[RPBE] Co at the Σ5 symmetric tilt grain boundary on the (310) plane with [001] tilt axis in fcc Ir, 0.94 nm² per solute atom (remark: the same calculation in r2SCAN missed its lab check): segregation energy from a substitutional site in bulk Ir (negative if bound) (most stable site) = -0.08 eV
[HSE06 hybrid DFT] 4H-carborundum, Zr_C center, 4H, C k site, +2 charge state, off-center Zr (remark: from a small supercell, whose images affect the defect strongly): distance from Zr to Si (the nearest Si among the neighbors of Zr and of its starting site) = 2.32 Å, stretching force constant between Zr and Si (the nearest Si among the neighbors of Zr and of its starting site) = 18.4 eV/Å², distance from Zr to C (the nearest C among the neighbors of Zr and of its starting site) = 2.35 Å, stretching force constant between Zr and C (the nearest C among the neighbors of Zr and of its starting site) = 7.3 eV/Å², distance from Zr to Si (the 2nd nearest Si among the neighbors of Zr and of its starting site) = 2.36 Å, stretching force constant between Zr and Si (the 2nd nearest Si among the neighbors of Zr and of its starting site) = 13.4 eV/Å²
[LAK on r2SCAN geometries] InGaZnO4 in the amorphous phase, H atom (neighbours In at 1.92 Å (which has 5 O), In at 1.97 Å (5 O); nearest O at 2.69 and 2.74 Å) at interstitial H (charge -1; as H on metal; nearest metals In at 1.9 Å, In at 2.0 Å, Zn at 3.3 Å, Zn at 3.3 Å and Ga at 3.3 Å) (remark: such values missed their lab check, which had only other elements; a learned potential made the glass; usually not the lowest form at this charge): quadrupole coupling C_Q of ²H = 0.054 MHz, field-gradient asymmetry η = 0.23
[r2SCAN meta-GGA] non-crystalline In–Ga–Zn oxide with [In]:[Ga]:[Zn] = 1:1:4, O atom (neighbours Ga at 1.86 Å (which has 4 O), Zn at 1.93 Å (4 O), In at 2.28 Å (5 O), In at 2.63 Å (4 O); 2.73 Å from the defect) at an O vacancy (charge 0; the missing O was bonded to 2 In and 2 Zn; nearest metals In at 1.8 Å, In at 2.2 Å, Zn at 2.4 Å, Zn at 3.0 Å and Zn at 3.4 Å) (remark: not checked against measurements; a learned potential made the glass; it may ionize in a larger cell; with the core hole its sign may differ): initial-state O 1s binding-energy shift (relative to its element's mean in the defect-free film) = 0.56 eV, initial-state O 1s binding-energy shift (relative to the same atom without the defect) = 0.52 eV
[r2SCAN+rVV10] polar orthorhombic (Pca21) HfO2 with Si on 6.25% of the cation sites, (001) film at -1% biaxial strain, one quasi-random Hf30Si2O64 cell, uniform polarization reversal through the tetragonal structure (remark: the tetragonal structure is distorted): volume per cation site (at the transition state) = 32.58 Å³, theoretical band gap (at the transition state) = 4.90 eV
[ωB97X-D3(BJ)] gaseous ZnMe(NMe2), name: (dimethylamido)(methyl)zinc: zero-point energy = 3.190 eV
[HSE06 on r2SCAN+rVV10 geometries] ZB GaN containing 8.33% magnesium and 8.33% titanium (cation basis), fully relaxed Ga40Mg4Ti4N48 supercell, one special quasi-random structure (remark: not checked against measurements): highest filled level relative to the wurtzite phase's (aligned at the anions) = 0.02 eV, lowest empty level relative to the wurtzite phase's (aligned at the anions) = 0.15 eV
[r2SCAN meta-GGA] non-crystalline In-Zn oxide of metal composition In:Zn = 1:2, Zn atom (neighbours O at 1.89, 1.95 and 1.99 Å; nearest metal Zn at 2.58 Å; 1.8 Å from the defect) with the most spin in its sphere at an O vacancy (charge +1; the missing O was bonded to 3 In and 2 Zn; nearest metals Zn at 1.8 Å, In at 2.2 Å, In at 2.4 Å, Zn at 2.5 Å and In at 2.7 Å) (remark: a learned potential made the glass; it may ionize in a larger cell; this form is never the stable one in HSE06): net s spin on the atom (in its PAW sphere) = 0.046 electrons, net p spin on the atom (in its PAW sphere) = 0.049 electrons, net d spin on the atom (in its PAW sphere) = 0.001 electrons
[r2SCAN+rVV10] lone ruthenium adatom on suspended monolayer 1H-MoS2 with one Mo and three of its coordinating S atoms missing, cut from the upper surface, as adsorbed, incident from above: Bader charge of Ru = 0.18 e, Hirshfeld moment of Ru = 0.38 μB, net spin moment = 2 μB, shortest Ru-S distance = 2.27 Å, shortest Ru-Mo distance = 2.84 Å
[r2SCAN-D4//ωB97X-D3(BJ)] dissociation of HfHCl3 into HfHCl2 and Cl in the gas phase (remark: not checked against measurements): bond dissociation energy at 0 K = 5.42 eV
[scalar-relativistic Hartree-Fock] Kr–Tl pair (neutral atoms, isolated), head-on approach along the lowest potential curve found, at the stated c.m. energy (remark: not checked against measurements): distance of closest approach (at 300 eV) = 0.972 Å, distance of closest approach (at 1000 eV) = 0.719 Å, distance of closest approach (at 3000 eV) = 0.522 Å
[ωB97X-D3(BJ)] TS of the ligand exchange TaI5(g) + SiH2Cl2(g) → TaHI4(g) + SiHCl2I(g), singlet PES: magnitude of the imaginary frequency = 54 cm-1, Ta-Si distance (additional bond between the two reactants) = 3.25 Å, Ta-Si Mayer bond order (additional bond between the two reactants) = 0.20, total Hirshfeld charge on the first reactant's atoms = 0.15 e
[ωB97M-V/C-PCM//B3LYP-D4] the aqueous cleavage of the Si-O bond of Si(NH2)2(OH)-OSiH3 (a cluster model of silicon oxynitride) by water, 3 further explicit waters, in pure water, associative path (remark: this method missed its lab check; the change with temperature is unreliable; probably overstates the barrier, as another protonated group would leave first): log10 of the Eyring rate per bond in s⁻¹ (80 °C, in pure water) = 0.8, log10 of the Eyring rate per bond in s⁻¹ (160 °C, in pure water) = 1.4
[PBEsol on r2SCAN geometries] cubic hafnium(III) nitride (Fm-3m, no. 225), Na_Hf center (remark: not checked against measurements): solution energy (against bulk Na and bulk Hf) = 1.81 eV
[r2SCAN-D4/SMD//B3LYP-D4] aqueous-phase reaction of OH⁻ with SiH(SiH3)2-SiH3 (Si cluster model) that breaks the Si-Si bond, 3 additional explicit H₂O, etchant at 1 mol L⁻¹, associative reaction path (remark: this method missed its lab check): Gibbs energy barrier at 25 °C (largest rise from the reactants or any minimum reached first) = 67.7 kJ/mol, log10 of the Eyring rate per bond in s⁻¹ (25 °C, 1 mol/L of etchant) = 0.9
[PBEsol on HSE06 geometries] rutile titanium(IV) oxide, V_O center, charge +1, spin 1/2, about Cs symmetry, nucleus: Ti with 5 O at 1.75 to 1.98 Å, 2.84 Å from the atom with the most spin (remark: hardly checked against measurements for such a metal; the defect's images may have set the spin's place; much of the isotropic part may be the PAW potential's error; its structure isn't quite that of the measured centre; the orbital term is left out, and may be large): isotropic ⁴⁷Ti hyperfine coupling a = -0.10 MHz
[r2SCAN ΔSCF on HSE06 geometries] a-HfO2-coated a-InGaZnO4, O atom (bonded to 1 H at 0.97 Å, 1 Ga at 2.04 Å and 1 Hf at 2.27 Å; bonded to the added H; 0.4 Å into the amorphous InGaZnO4 from the interface) at interstitial H (charge +1; 0.5 Å into the amorphous HfO2 from the interface) in a stack (remark: atoms' shifts narrowly missed their lab check; one small model of the interface): core-level O 1s binding-energy shift (relative to the mean line inside the amorphous InGaZnO4 without the defect) = 1.85 eV
[PBEsol ΔSCF on r2SCAN+rVV10 geometries] uncovered, distorted (100) face of TaN in its cubic phase, C atom (in C2H3O; bonded to O and C, and to Ta of the surface) of reacted acetic acid (split into C2H3O (on Ta) and OH (on Ta)), surface coverage 0.65 nm⁻² (remark: its lab check passed, but had no case like this; the thin slab distorts; the surface is metastable, as it has a lower form; the slab is probably too thin, so it may be 0.4 eV off; other products may be lower): core-level C 1s binding energy (from the Fermi level, calibrated to one measured line) = 284.60 eV
[B3LYP-D4/C-PCM with no outer waters] aqueous species C2H6O2, singlet, protonated at alcohol O ×2; ligand, in any protonation state: ethylene glycol: O-H bond length of the most positive H = 0.970 Å, zero-point energy = 222.2 kJ/mol
[rev-vdW-DF2] SiF3I adsorbed on Si-terminated CoSi2(111) (remark: this method missed its lab check on binding energies): harmonic free energy of adsorption at 10 Pa (200 °C) = 0.90 eV, harmonic free energy of adsorption at 10 Pa (300 °C) = 1.14 eV, harmonic free energy of adsorption at 10 Pa (400 °C) = 1.38 eV
[HSE06 (relaxed in HSE06)] F_i in a-In-Ga-Zn-O (In:Ga:Zn = 2:3:1), fluoride site at q = -1, bond lengths F–Ga 2.02 Å and F–Zn 2.11 Å, EF at the CBM, referenced to ½F2 (remark: a learned potential made the glass; not checked against measurements; one site in one model): formation energy (charge -1) = -3.09 eV
[PBEsol on HSE06 geometries] B4 zinc monoxide, Pt_Zn center, charge +2, spin 1, about C3v symmetry, nucleus: O with 4 Zn at 1.94 to 1.98 Å, 4.97 Å from the atom with the most spin, mean of 6 alike (remark: the ground state is unsure): isotropic ¹⁷O hyperfine coupling a = -1.65 MHz, axial ¹⁷O hyperfine coupling b (A∥ = a + 2b) = -1.20 MHz, quadrupole coupling eQVzz/h of ¹⁷O = -0.40 MHz, net spin on the atom (in its Voronoi cell) = 0.014 electrons
[DD-r2SCAN] beta-trisilicon tetranitride, (V_N–V_Si) defect complex, N sublattice position coordinated by 3 Si atoms, mean separation 1.73 Å, total spin magnetization 3 μB (charge state +2), 2 μB (charge state +1) (remark: the same atoms are lower as another defect; the spin is unsure; such values missed their lab check): relaxation energy (charge +2, from the geometry of charge +1) = 0.88 eV, Huang Rhys factor (charge +2, from the geometry of charge +1) = 13, effective phonon energy (charge +2, along the +2/+1 configuration coordinate) = 61 meV, relaxation energy (charge +1, from the geometry of charge +2) = 0.86 eV, Huang Rhys factor (charge +1, from the geometry of charge +2) = 12, effective phonon energy (charge +1, along the +2/+1 configuration coordinate) = 63 meV
[r2SCAN meta-GGA] amorphous Ga-Zn oxide (Ga:Zn = 5:1), O atom (neighbours Ga at 1.85 Å (which has 4 O), Ga at 1.86 Å (4 O), Ga at 1.92 Å (4 O); 2.78 Å from the defect) at an O vacancy holding one H (charge +1; as H on metal; the missing O was bonded to 2 Ga and 2 Zn; nearest metals Ga at 1.9 Å, Zn at 2.0 Å, Zn at 2.3 Å, Ga at 2.4 Å and Ga at 3.2 Å) (remark: not checked against measurements; a learned potential made the glass; without the cell's charged background, about 0.2 eV higher per unit of positive charge; with the core hole its sign may differ): initial-state O 1s binding-energy shift (relative to its element's mean in the defect-free film) = 0.98 eV, initial-state O 1s binding-energy shift (relative to the same atom without the defect) = 0.63 eV